Calculated properties

α-Ga2O3 (R-3c, no. 167), Pt substituting for Ga by HSE06 (remark: this charge state isn't settled) → shortest Pt–O bond length, q = 0 2.01 angstrom, Pt off-site displacement, q = 0 0.09 angstrom, shortest Pt–O bond length, q = -1 2.01 angstrom, Pt off-site displacement, q = -1 0.09 angstrom
monoclinic ZrO2 (P21/c), interstitial Pt by HSE06 (remark: this charge state isn't settled) → shortest Pt–O bond length, q = +4 1.96 angstrom, shortest Pt–O bond length, q = +2 1.99 angstrom, shortest Pt–O bond length, q = 0 1.97 angstrom
MgO, Pt in an interstitial position by HSE06 → shortest Pt–O bond length, q = +2 1.93 angstrom, shortest Pt–O bond length, q = +1 1.95 angstrom, shortest Pt–O bond length, q = 0 1.95 angstrom
ZnInGaO4 (R3m, no. 160), Pt substituting for Zn by r²SCAN → shortest Pt–O bond length, q = 0 2.04 angstrom, Pt off-site displacement, q = 0 0.51 angstrom